Computed values

α-trisilicon tetranitride, -1.2% uniaxial strain along [0001] by DFT (PBE) -> ⟨ε⊥⟩ 0.267 %